Computed values

## SrPtGe in P213, r2SCAN structure
r2SCAN + Boltzmann transport with a constant mean free path results
remark: this method missed its lab check
Hall carrier concentration n<sub>H</sub> at 295 K (from the magnitude of the mean R<sub>H</sub>): 0.557 ×10²² cm⁻³
Hall mobility μ<sub>H</sub> at 295 K per nanometer of mean free path: 2.71 cm²/(V s)

## reaction Mo((CH3)3CN)2(N(CH3)2)2* + O* → Mo(CH3C(CH2)(CH3)N)((CH3)3CN)(N(CH3)2)2* + OH* on Mo(110)
r2SCAN+rVV10//rev-vdW-DF2 results
remark: the same calculation in rev-vdW-DF2 missed its lab check
E<sub>a</sub> relative to separately adsorbed reactants: 1.66 eV

## Si, Zn<sub>Si</sub>–Zn<sub>Si</sub> center, charge -1, spin 1/2, about C2h symmetry, nucleus: Si with 4 Si at 2.34 to 2.36 Å, 3.8 Å from the atom with the most spin, mean of 4 alike
PBEsol on HSE06 geometries results
remark: probably depends on the cell's size; the isotropic part lacks core polarization
²⁹Si isotropic hyperfine coupling constant: -3.46 MHz
anisotropic HF interaction constant b for ²⁹Si (defined by A∥ = a + 2b): -1.68 MHz

## unsupported 6-cation-layer (010) slab cleaved from ferroelectric o-ZrO<sub>2</sub> (Pca21), polar axis along c, under -1.5% biaxial strain, clean surfaces
r2SCAN on r2SCAN+rVV10 geometries results
remark: not checked against measurements
surface energy σ (mean of both faces, relative to the equally strained crystal): 1.93 J m⁻²
energy above the unstrained bulk P21/c phase: 597.0 meV per cation
energy of the equally strained parent crystal relative to the unstrained bulk monoclinic (P21/c) phase: 75.6 meV per cation
magnitude of the vacuum-level offset between the two faces: 0.00 eV

## gas-phase reaction NbI → Nb + I
a collision-limit estimate on PBE0-D3(BJ) results
remark: not checked against measurements; spin-orbit coupling is treated only roughly
log10 of an upper bound on the high-pressure rate constant in s⁻¹ at 200 °C: -18.4
log10 of an upper bound on the high-pressure rate constant in s⁻¹ at 300 °C: -12.7
log10 of an upper bound on the high-pressure rate constant in s⁻¹ at 400 °C: -8.7

## diamond (C), point defect Li<sub>C</sub>, ground-state configuration in each charge state
HSE results
ΔE<sub>form</sub> at ε<sub>vol</sub> = -1.5% (hydrostatic), q = -1, E<sub>F</sub> at VBM: 240 meV
ΔE<sub>form</sub> at ε<sub>vol</sub> = +1.5% (hydrostatic), q = -1, E<sub>F</sub> at VBM: -242 meV
formation energy relative to the unstrained crystal at -2% biaxial strain in the (001) plane, most stable orientation, defect charge -1, Fermi energy at the valence band edge: 220 meV
formation energy relative to the unstrained crystal at +2% biaxial strain in the (001) plane, most stable orientation, defect charge -1, Fermi energy at the valence band edge: -937 meV
E<sub>form</sub>(ε = -1%) − E<sub>form</sub>(ε = 0), uniaxial σ ∥ [110], q = -1, E<sub>F</sub> = E<sub>V</sub>, lowest-energy orientation: 28 meV
E<sub>form</sub>(ε = +1%) − E<sub>form</sub>(ε = 0), uniaxial σ ∥ [110], q = -1, E<sub>F</sub> = E<sub>V</sub>, lowest-energy orientation: -294 meV

## ZnCl<sub>2</sub> + SiH<sub>2</sub>Cl<sub>2</sub> → Zn(SiHCl<sub>2</sub>)Cl + HCl (silylation, gas phase)
r2SCAN-D4//ωB97X-D3(BJ) results
remark: not checked against measurements
Δ<sub>r</sub>H(298 K): 90.2 kJ mol⁻¹

## amorphous mixed oxide of indium, gallium and zinc in the atomic proportions 10:1:1, O atom (bonded to 4 In; 3.55 Å from the defect) at an O vacancy holding one H (charge -1; as H on metal; the missing O was bonded to 3 In; nearest metals Ga at 1.6 Å, In at 2.1 Å, In at 2.1 Å, In at 2.2 Å and In at 3.9 Å)
LAK on r2SCAN geometries results
remark: such values missed their lab check; a learned potential made the glass; it may ionize in a larger cell; metals trap two of the electrons, and in HSE06 such forms are almost never as stable as charge +1
nuclear quadrupole coupling constant C_Q of ¹⁷O: 2.26 MHz

## gas-phase reaction GaCl2(acac) → GaCl2 + acac, acac: acetylacetonato
PBE0-D3(BJ) results
remark: not checked against measurements
enthalpy of bond dissociation at 298 K: 422.4 kJ mol⁻¹
ΔS<sub>rxn</sub> at 298 K and 1 bar: 215 J/(mol K)

## clean Co(0001) surface, surface Co atom (bonded to 9 Co, and to 2 C of the adsorbate; 0.1 Å above the adsorbate-free surface's top heavy atom; one of 2 alike) beside reacted thiophene (rearranged), adsorption density 1.19 nm⁻²
r2SCAN+rVV10 results
remark: other products may be lower
smallest bond length d(Co–Co): 2.41 Å
upper end of the Co–Co bond-length range: 2.61 Å
Co–C(ads) bond length: 2.06 Å

## S substituting for Cu at the coincidence interface of Al-terminated θ-CuAl2(001) with TiN(001), one solute atom per 0.72 nm², matched at 1:4 surface cells, rotated by 0°, TiN strained by 0.3% and 0.3%
RPBE results
remark: the same calculation in r2SCAN missed its lab check; an idealized interface, with no sites tried inside the TiN
ΔW<sub>sep</sub> per solute atom (Rice-Wang), solute on the CuAl<sub>2</sub> fracture surface, negative for embrittlement: -1.59 eV

## the gas-phase dissociative electron attachment e⁻ + GeF2(NH2)2 → GeF2(NH2) + NH2⁻
ωB97M-V//ωB97X-D3(BJ) results
remark: not checked against measurements
thermodynamic energy threshold E<sub>thr</sub> at 0 K: 3.12 eV

## gas-phase dissociation GaF3(C2H4)⁻ (rearranged) → GaF2(C2H4) + F⁻
ωB97M-V//ωB97X-D3(BJ) results
remark: not checked against measurements
dissociation energy at 0 K: 3.75 eV

## amorphous InGaZnO4, O atom (bonded to 3 In and 1 Zn; 3.20 Å from the defect) at an O vacancy holding one H (charge -1; as H on metal; the missing O was bonded to 2 In, 1 Ga and 1 Zn; nearest metals In at 1.6 Å, In at 2.0 Å, Zn at 2.2 Å, Ga at 3.3 Å and Ga at 3.4 Å)
LAK on r2SCAN geometries results
remark: such values missed their lab check; a learned potential made the glass; metals trap two of the electrons, and in HSE06 such forms are almost never as stable as charge +1
nuclear quadrupole coupling constant C_Q of ¹⁷O: 1.28 MHz

## isolated neutral Li–Fe atom pair, lowest potential curve found, separated-atom asymptote set to zero
scalar-relativistic LDA results
remark: not checked against measurements
E<sub>int</sub> at R = 0.7 Å: 59.31 eV
E<sub>int</sub> at R = 0.8 Å: 34.10 eV
E<sub>int</sub> at R = 0.9 Å: 19.54 eV
E<sub>int</sub> at R = 1 Å: 11.36 eV
E<sub>int</sub> at R = 1.1 Å: 6.871 eV
E<sub>int</sub> at R = 1.2 Å: 3.982 eV

## planar-constrained hexagonal h-Al<sub>0.67</sub>Sc<sub>0.33</sub>N with 2.08% of the cations replaced by Mg and 2.08% by Ti, cell and ions relaxed to zero stress, single Al<sub>30</sub>Sc<sub>16</sub>TiMgN<sub>48</sub> SQS cell
r2SCAN+rVV10 results
remark: not checked against measurements
a-axis lattice constant: 3.438 Å
cell length c: 4.285 Å